Computed values

Compound & Symmetry & Theory & Remark & Conduction-band effective mass [m_e] \\
\hline
Mg$_2$SrF$_6$ & No. 162 & vdW-DF-cx & - & 0.53 \\
ordered Ba$_{0.5}$Ca$_{0.5}$AgP & No. 164 & HISS & - & 0.57 \\
AuLaS$_2$ & No. 58 & DFT-PBEsol & - & 0.33 \\
ordered Al$_{0.5}$In$_{1.5}$GeS & No. 5 & DFT-PBEsol & - & 0.04 \\
InBiS3 & Pnma & DFT-r2SCAN & - & 0.41 \\
Sr$_2$BaO$_3$ & No. 71 & DFT-PBEsol & doubtful & 0.50 \\
ordered In$_{0.2}$Ga$_{0.4}$Al$_{0.4}$P & No. 44 & DFT (LDA) & - & 0.29 \\
ordered Mg$_{0.25}$Cd$_{0.25}$Zn$_{0.5}$O & No. 156 & r²SCAN+D3(BJ) & - & 0.23 \\
NbAlPb$_2$O$_6$ & No. 123 & r²SCAN+rVV10 & doubtful & 0.44 \\
Cu$_2$Mg$_2$Sr$_3$As$_4$ & No. 164 & HISS & - & 0.37 \\
CuAl3P2Se2 & P-4m2 & DFT-PBEsol & - & 0.40 \\
ordered SrPb$_2$Te$_{2.5}$S$_{0.5}$ & No. 12 & r²SCAN+rVV10 & - & 0.20 \\